First-principles data

crystal  symmetry  system  method  volume [Å³/atom]
V2P  I4/mcm  -  GGA-PBEsol  12.2
SSeTe2W2  No. 156  -  rev-vdW-DF2  22.1
Al2CoNi  No. 51  -1% biaxial strain in the (010) plane  PET-OMat-S (machine-learned potential)  11.8
TlSe-type GaInTe2  -  +2% uniaxial strain along [100]  GGA-PBEsol  28.8